Simulation summary

Task: estimate the r²SCAN shifted to the HSE06 gap result for Ba(NO<sub>3</sub>)Cl [#62].
Answer: index of refraction for a-polarized light (589 nm) 1.84, refractive index for 589 nm light polarised parallel to the b-axis 1.83 and c-axis refractive index at 589 nm 1.65

Q: What does DFT-r2SCAN give for InHf4N3 [P63/mmc]?
A: The intraband plasma frequency is 2.87 eV, the Fermi-surface rms average of v<sub>F</sub> is 4.44 ×10⁵ m/s, the ρ<sub>0</sub> × λ is 28.3 ×10⁻¹⁶ Ω m², the lowest Drude plasma frequency is 2.86 eV, the ω<sub>p</sub>,max is 2.87 eV and the ρ × λ (best axis) is 28.0 ×10⁻¹⁶ Ω m².

Task: estimate the r²SCAN+rVV10 result for Cs<sub>2</sub>MgCd<sub>2</sub>Se<sub>4</sub> [#12].
Answer: effective mass of electrons 0.24 m₀

Task: estimate the DFT-r2SCAN result for U<sub>3</sub>Co<sub>7</sub>B<sub>2</sub> [#194].
Answer: mean atoms-in-molecules (AIM) basin volume for U 17.9 Å^3, mean atoms-in-molecules (AIM) basin volume for Co 11.2 Å^3 and mean atoms-in-molecules (AIM) basin volume for B 7.3 Å^3

Task: estimate the DFT-r2SCAN result for D03 vanadium-gallium.
Answer: formation energy -0.3 eV atom⁻¹

Task: estimate the DFT-r2SCAN result for IrPd<sub>4</sub>Pt<sub>4</sub> [#139].
Answer: volume-normalised absorption cross-section of a small spherical particle in water over 400–700 nm 11 μm²/μm³ and volume-normalised absorption cross-section of a small spherical particle in water over 700–1350 nm 2.1 μm²/μm³

Q: What does r²SCAN+rVV10 give for ScSe<sub>2</sub>I<sub>2</sub> [#2]?
A: The mean atoms-in-molecules (AIM) basin volume for Sc is 11.2 Å^3, the mean atoms-in-molecules (AIM) basin volume for Se is 30.8 Å^3 and the mean atoms-in-molecules (AIM) basin volume for I is 46.5 Å^3.

Q: What does DFT-HSE06 give for LiMnBr4 [P2/m]?
A: The computed E<sub>gap</sub> is 0.3 eV.

Q: What does DFT-r2SCAN give for Ti<sub>2</sub>TaAl<sub>3</sub> [#65]?
A: The bulk modulus K is 136 GPa.

Task: estimate the r²SCAN shifted to the HSE06 gap+SOC result for SrPb3Se4 [I4/mmm].
Answer: n(E ⊥ c) at 589 nm 4.72 and c-axis refractive index at 589 nm 4.33

Q: What does DFT-r2SCAN give for Mg<sub>2</sub>Ag<sub>2</sub>In [#15]?
A: The worst-axis resistivity scaling figure of merit ρ<sub>0</sub> × λ is 15.8 ×10⁻¹⁶ Ω m².

Task: estimate the DFT-r2SCAN result for Mg<sub>2</sub>NiRuSb<sub>2</sub> [#72].
Answer: DOS at the Fermi level (SOC included) 0.45 per eV per atom

Q: What does DFT-r2SCAN give for Rb<sub>2</sub>Li<sub>2</sub>RhO<sub>4</sub> [#12]?
A: The mean atoms-in-molecules (AIM) basin volume for Rb is 21.1 Å^3, the mean atoms-in-molecules (AIM) basin volume for Li is 2.7 Å^3, the mean atoms-in-molecules (AIM) basin volume for Rh is 11.8 Å^3 and the mean atoms-in-molecules (AIM) basin volume for O is 13.9 Å^3.

Task: estimate the DFT-r2SCAN result for Zr<sub>4</sub>AgIn<sub>5</sub> [#123].
Answer: volume-normalised absorption cross-section of a small spherical particle in water over 400–700 nm 12 μm²/μm³ and volume-normalised absorption cross-section of a small spherical particle in water over 700–1350 nm 5.7 μm²/μm³

Task: estimate the DFT-r2SCAN result for Mg2ZrS4 [Cmcm].
Answer: average partial charge on magnesium by Bader partitioning 1.70 e, average partial charge on zirconium by Bader partitioning 2.19 e and average partial charge on sulfur by Bader partitioning -1.40 e

Task: estimate the DFT-r2SCAN result for Mg<sub>4</sub>PtSn<sub>3</sub> [#123] (remark: metallic, and in good metals electrons carry most of the heat).
Answer: K/G 4.71, longitudinal acoustic velocity 3.43 km/s, transverse speed of sound 1.40 km/s, mean sound speed 1.58 km/s, Debye temperature (Θ<sub>D</sub>) 170 K and κ<sub>ph</sub>,min 0.45 W/m·K